Calculated properties

OFR2 gives Zn3HgSn3S7 (R3m, No. 160) (remark: doubtful: it includes the strain energy of another functional's geometry) a formation energy per atom of -0.45 eV per atom.
r²SCAN gives Y4HfSi3O14 (R-3m) a formation energy per atom of -3.53 eV per atom.